First-principles data

| compound | system | method | remark | areal density of contacts from the film's O to the electrode's Al [per nm²] | shortest length of contacts from the film's O to the electrode's Al [Å] | mean length of contacts from the film's O to the electrode's Al [Å] | areal density of contacts from the film's O to the electrode's Ru [per nm²] | shortest length of contacts from the film's O to the electrode's Ru [Å] | mean length of contacts from the film's O to the electrode's Ru [Å] |
|---|---|---|---|---|---|---|---|---|---|
| short-circuited metal-ferroelectric-metal capacitor with (001)-oriented Pca21 Hf0.5Zr0.5O2 and RuAl(110) electrodes | 8 cation planes thick, ordered alloy, CsCl-type RuAl strained to fit the film, abrupt single-domain model, polarization counted from cubic fluorite, with 1/2 F added for each outermost cation at its top interface, polarized away from the top interface, at the interface that the polarization points toward | r²SCAN+rVV10 | not checked against measurements; the film reconstructed here | 5.0 | 1.83 | 1.91 | 6.3 | 2.17 | 2.30 |